First-principles data

Crystal & Space group & Functional & Result \\
\hline
orthorhombic TaMo$_{3}$ & Imma, #74 & r2SCAN & bulk modulus 257 GPa \\
orthorhombic K$_{2}$AgAu & Cmcm, #63 & r2SCAN+rVV10 & contrast of the reflectance between polarisations at 633 nm 42 points \\
BaCu2O4 & Cmmm & HSE06 & volume 16 Å³ per atom \\
InNbO2F & P4/mmm & r2SCAN & spin polarisation of the current, negative for the minority spin 0.00 %; lowest plasma frequency of any direction 0.11 eV; highest plasma frequency of any direction 4.23 eV; resistivity times mean free path 27.6 10⁻¹⁶ Ω m²; resistivity times mean free path, along the best axis 18.4 10⁻¹⁶ Ω m²; root-mean-square Fermi velocity 6.69 10⁵ m/s \\